Simulation summary

Within DFT (r2SCAN), P on C's site next to interstitial C in 4H-SiC [P63mc] (4H polytype, charge +1, C1 symmetry, local vibrational mode: the highest of 2, mainly a stretch of C-C) is found to have a ¹²C→¹³C isotope shift of the harmonic frequency for the defect's C atom of -24.9 cm⁻¹ and a harmonic frequency shift on substituting ¹³C for ¹²C at a neighbouring site 1.48 Å from the defect C atom of -17.1 cm⁻¹.
Within PBEsol ΔSCF on r2SCAN+rVV10 geometries, an S atom (bonded to H and C, and to Si of the surface) of intact adsorbed PhSH on SiO2 (amorphous, dried, strained and exposed Si, free OH: 1.4/nm²) (coverage 0.69 per nm²) (remark: not checked against measurements; one small patch, and a learned potential made the glass; the surface is metastable, as it has a lower form) is found to have a core-level S 2p3/2 binding-energy shift (relative to S bonded to H and C in gaseous PhSH) of 1.37 eV.
the homogeneous gas reaction VCl4 + H → VCl3 + HCl (abstraction by H) was studied in PW6B95-D3(BJ)//ωB97X-D3(BJ) (remark: the same calculation in ωB97M-V missed its lab check on activation energies), where its 298 K activation enthalpy for the triplet channel measured from the separated-reactant asymptote equals 3.6 kJ/mol.
An In atom (bonded to 6 O at 2.05 to 2.36 Å) in amorphous indium gallium oxide with an atomic In:Ga ratio of 1:5 (defect-free, quenched sample 1) was studied in r2SCAN with semicore states (remark: such values missed their lab check, which had only other elements; a learned potential made the glass), where its ¹¹⁵In quadrupolar coupling constant C_Q equals 301 MHz.
Within HSE06 (partly with r2SCAN force constants) + T-matrix and Boltzmann transport, an interstitial magnesium atom in zinc-blende BP (charge +2, no free-carrier scattering, 1e20 defects/cm³) (remark: the same calculation in r2SCAN missed its lab check on dopants that give free carriers; from a small supercell, whose images affect the defect strongly) is found to have a κL (300 K, boundary MFP 20 nm) of 26.0 W/(m K), a κL (300 K, boundary MFP 100 nm) of 60.3 W/(m K) and a κL (300 K, boundary MFP 1000 nm) of 133 W/(m K).
Within LAK on r2SCAN geometries, an O atom (bonded to 1 In, 1 Ga and 2 Zn at 1.93 to 2.16 Å) in underdense amorphous InGaZnO4 of density 4.75 g/cm³ (defect-free, quenched sample 5) (remark: such values missed their lab check; a learned potential made the glass) is found to have a C_Q (e²qQ/h) of ¹⁷O of -2.63 MHz.
Within transition-state theory with Eckart tunneling on PW6B95-D3(BJ)//ωB97X-D3(BJ), the gas-phase oxidative-addition pathway from Co(CO)3 + H2O to CoH(OH)(CO)3 (remark: the same calculation in ωB97M-V missed its lab check on rates; may be far slower at low pressure) is found to have a log10(k∞/cm³ molecule⁻¹ s⁻¹) at 100 °C of -27.6, a log10(k∞/cm³ molecule⁻¹ s⁻¹) at 200 °C of -24.4, a log10(k∞/cm³ molecule⁻¹ s⁻¹) at 300 °C of -22.2 and a log10(k∞/cm³ molecule⁻¹ s⁻¹) at 400 °C of -20.7.
F_O in the Ru(0001)/a-Al2O3/Ru(0001) stack (8.2 Å from the electrode's outer plane at interface 1, in the amorphous Al2O3, at a site bonded to 3 Al, 10.5×10¹³ per cm²) was studied in hybrid DFT (HSE06) (remark: one site in one model; includes another atom's leaving its site; includes a wider rearrangement of the stack; run without spin; not checked against measurements), where its E_form (EF = electrode Fermi level, μ referenced to molecular F2 and O2) equals -2.69 eV.
Within r2SCAN on HSE06 geometries, an indium-for-aluminum substitution in α-Al2O3 (charge -1, spin 1/2, about C3 symmetry, nucleus: O with 4 Al at 1.80 to 2.03 Å, 4.23 Å from the atom with the most spin, mean of 3 alike) (remark: this charge is never the stable one) is found to have a spin-up minus spin-down electron count in the atom's Voronoi cell of 0.005 electrons.
Within RPBE-D3//r2SCAN+rVV10, hydroxylated wurtzite ZnO(10-10) with 3.0 terminal OH, 3.0 bridging OH and 3.0 H2O per nm², with C2H4 adsorbed (coverage 0.75 per nm², intact) (remark: not checked against measurements) is found to have an electronic adsorption energy ΔE_ads, exothermic negative of -0.35 eV.
the reaction MoO2(CH3)Cl* → MoO2Cl* + CH3* on Mo(321) was studied in harmonic transition-state theory on r2SCAN+rVV10//rev-vdW-DF2 (remark: the same calculation in rev-vdW-DF2 missed its lab check on barriers; the barrier may be too low, as DFT didn't follow the whole path), where its base-10 logarithm of the forward reaction rate constant in s⁻¹ at 200 °C equals 10.1, its base-10 logarithm of the forward reaction rate constant in s⁻¹ at 300 °C equals 10.5, its base-10 logarithm of the forward reaction rate constant in s⁻¹ at 400 °C equals 10.8 and its log10 of the reverse rate constant in s⁻¹ at 300 °C, per site at unit coverages equals 4.9.
An O atom (neighbours Ga at 1.86 Å (which has 4 O), Ga at 1.89 Å (5 O), Ga at 1.94 Å (5 O)) in Ga2O3 in the amorphous state (defect-free, quenched sample 1) was studied in r2SCAN ΔSCF (remark: not checked against measurements; a learned potential made the glass), where its ΔEB(O 1s) with respect to the pristine-film O average equals 0.37 eV.
surface decomposition of SiClF2* to SiClF* + F* on the Si termination of tetragonal-phase WSi2(112) was studied in rev-vdW-DF2 (remark: not checked against measurements), where its reaction energy at infinite separation of the adsorbed species equals -0.17 eV.
Within r2SCAN + Kubo-Greenwood on PBEsol geometries, copper atoms randomly occupying aluminum lattice sites in CuAl2 [I4/mcm] (2.9 per 100 lattice sites, or 4% of the Al sites, atoms at rest, averaged over directions) (remark: not checked against measurements) is found to have a residual electrical resistivity of 6.6 uOhm cm and a concentration-normalised residual resistivity of the defects of 2.3 μΩ cm per % of sites.
bond scission in a free Si3H8 molecule to form Si2H5 and SiH3 was studied in PBE0-D3(BJ)//ωB97X-D3(BJ) (remark: not checked against measurements), where its bond strength (BDE, 0 K) equals 3.11 eV.
F atom elimination from C2HF5 upon gas-phase electron capture to leave the CHF2CF2⁻ anion (parent molecule: pentafluoroethane) was studied in ωB97M-V//ωB97X-D3(BJ) (remark: not checked against measurements), where its 0 K thermochemical threshold energy equals 3.74 eV.
one copper atom on an unsupported hexagonal BN monolayer with a 21.8° tilt boundary of five- and seven-membered rings, with B-B bonds was studied in HSE06+rVV10 on r2SCAN+rVV10 geometries (remark: not checked against measurements), where its through-layer migration barrier for an atom landing on the upper face, relative to its landing site equals 3.69 eV and its activation energy for passing through the sheet from below, starting from the landing site equals 3.35 eV.
one Mn adatom on free-standing monolayer 1T-PtSe2 with one Pt vacancy was studied in rev-vdW-DF2 on r2SCAN+rVV10 geometries (remark: the same calculation in r2SCAN+rVV10 missed its lab check; may not be converged; the atom pulls one of the sheet's from its place; a much deeper state that heals the lattice may be missing), where its adsorption energy at the most stable site, relative to the isolated atom (positive = bound) equals 7.01 eV and its most favourable site energy, adatom on the perfect sheet taken as zero equals -5.09 eV.
the reaction Hf(NH)I2* → HfI2* + NH* on Hf/N-terminated HfN(100) was studied in RPBE//rev-vdW-DF2 (remark: this method puts whole depositions too far uphill; the program warned about an electronic state), where its reaction energy at infinite separation of the adsorbed species equals 1.41 eV.
cyclo[C(CHCH2)CHCHCHCHCH](ads) on Ru(10-11) was studied in detailed balance with unit sticking on r2SCAN+rVV10//rev-vdW-DF2 (remark: the same calculation in rev-vdW-DF2 missed its lab check on binding energies), where its log10 of the desorption rate constant in s⁻¹ at 200 °C equals -29.2, its log10 of the desorption rate constant in s⁻¹ at 300 °C equals -20.6 and its log10 of the desorption rate constant in s⁻¹ at 400 °C equals -14.7.
Within r2SCAN-D4//PBE0-D3(BJ), the gas-phase reaction BCl(NH2)2 → B(NH2)2 + Cl (remark: not checked against measurements) is found to have a bond strength as the dissociation enthalpy at T = 298 K of 503.4 kJ/mol.
A Hf atom (bonded to 7 O at 2.01 to 2.24 Å; 3.2 Å into the monoclinic HfO2(010) from the electrode's outer plane) in a stack of (010)-oriented monoclinic HfO2 between (110)-oriented molybdenum electrodes with an additional 5.6 oxygen atoms per square nanometre was studied in PBEsol ΔSCF on r2SCAN geometries (remark: atoms' shifts narrowly missed their lab check; one small model of the interface; the shift's zero is unsure by a few tenths of an eV; the frozen core made Hf's shifts 21% too large in test molecules), where its Hf 4f XPS chemical shift referenced to the average binding energy of sites 3 to 5.5 Å from the metal in monoclinic HfO2(010) equals -0.29 eV, its Hf 4f core-level shift in the initial-state approximation, relative to the average for atoms 3 to 5.5 Å from the metal in monoclinic HfO2(010) equals -0.29 eV and its core-hole screening contribution to the Hf 4f binding-energy shift, referenced to the mean line in monoclinic HfO2(010) between 3 and 5.5 Å from the metal equals 0.00 eV.
the 180° domain wall on (010) in polar orthorhombic (Pca21) ZrO2 (with the tetragonal pattern reversed and the polar layers shifted by half a cell, strained across the polar axis by 0% along a and +1.5% along b) was studied in r2SCAN+rVV10 (remark: not checked against measurements; the cell's two walls differ), where its domain-wall energy equals 309.7 mJ/m², its areal energy barrier for the whole domain wall to move by one step, oxygen not leaving its cation tetrahedron equals 298.0 mJ/m² and its critical field for rigid domain-wall motion at 0 K with oxygen remaining in its cation tetrahedron equals 29 MV/cm.
Within scalar-relativistic r2SCAN, a neutral He atom interacting with a neutral Na atom in vacuum (lowest electronic state found, spin-unrestricted) is found to have an expectation value of the total spin-squared operator S² at r = 0.05 Å of 0.77, an expectation value of the total spin-squared operator S² at r = 0.07 Å of 0.77, an expectation value of the total spin-squared operator S² at r = 0.1 Å of 0.76, an expectation value of the total spin-squared operator S² at r = 0.125 Å of 0.76, an expectation value of the total spin-squared operator S² at r = 0.15 Å of 0.76 and an expectation value of the total spin-squared operator S² at r = 0.2 Å of 0.76.
the gas-phase dissociation SnH2(OMe)2 → SnH(OMe)2 + H was studied in ωB97M-V//ωB97X-D3(BJ) (remark: not checked against measurements), where its bond strength (BDE, 0 K) equals 3.08 eV.
a single Ru adatom on Si(100)-(2×1), with one NH2 and one H on each dimer, and every NH2 on the same side of the row (including any reaction with the surface) was studied in rev-vdW-DF2 (remark: the same calculation in r2SCAN+rVV10 missed its lab check; may include a change of the surface itself; an atom lies within the surface; it reacts with the surface, and a lower structure may well be missing), where its adsorption energy relative to the isolated gas-phase atom (positive = exothermic) equals 5.43 eV.
Within r2SCAN+rVV10, Al cluster with 5 atoms on Al(111) (lowest flat-lying form) is found to have a shortest Al-Al bond length in the cluster of 2.67 Å, a shortest distance to a surface Al atom of 2.70 Å, a Σm_Hirshfeld over the cluster atoms (spin only) of 0.0 μ_B and a binding energy of the cluster to the surface, relative to the free cluster in the same frozen geometry (positive if bound) of 7.77 eV.
polar orthorhombic (Pca21) ZrO2 with Ga on 6.25% of the cation sites and compensating vacancies on 1.56% of the O sites (stress-free, one quasi-random Zr30Ga2O63 cell, uniform polarization reversal with the polar and spacer layers swapping roles) was studied in DFT (r2SCAN) (remark: the same calculation in r2SCAN+rVV10 missed its lab check; real films switch at far lower fields), where its theoretical intrinsic coercivity from the steepest slope of the polarization-reversal path, forward equals 5.3 MV/cm and its intrinsic coercive field from max. dE/dP along the path, backward switching equals 2.5 MV/cm.
Within r2SCAN-D4//ωB97X-D3(BJ), electron-impact ion-pair formation from gas-phase Zr(NH2)3 yielding Zr(NH2)2⁺ and NH2⁻ (remark: not checked against measurements) is found to have a 0 K thermochemical threshold energy of 9.79 eV.
the reaction Co(OH)2(g) + e⁻ → Co(OH)(g) + OH⁺(g) + 2e⁻ was studied in PBE0-D3(BJ)//ωB97X-D3(BJ) (remark: not checked against measurements), where its 0 K thermochemical threshold energy equals 17.19 eV.
Within ωB97X-D3(BJ), gaseous NiF(dmap) (name: (1-dimethylamino-2-propoxo)fluoronickel) is found to have a Ni–F distance of 1.782 Å, a Ni–O distance of 1.789 Å, a Ni–N distance of 2.062 Å, a F-Ni-N bond angle of 104 °, a F-Ni-O bond angle of 168 ° and a N-Ni-O bond angle of 88 °.
The initial uptake of (1-ethyl-1,4-cyclohexadiene)(ethylbenzene)ruthenium after the inhibitor bis(dimethylamino)dimethylsilane (100 Pa; a full layer wherever it stays) on bare Ru(0001) surface versus a methylated amorphous SiO2 surface used to model SiOCH, with 2.8 Si-CH3 and 1.4 OH per nm² (precursor at 10 Pa) was studied in transition-state theory on optB88-vdW//r2SCAN+rVV10 (no better than guessing on published processes) (remark: r2SCAN+rVV10 missed its lab check on sticking probabilities; first steps on ideal surfaces, not a film's selectivity; one patch of a glass that a learned potential made; the slab may have a lower form; this approach missed its lab check on selectivity; uptake on Ru(0001) is rough; uptake on SiOCH may be too low), where its log10 of the ratio of the uptake rate on Ru(0001) to that on SiOCH at 150 °C equals -10.0.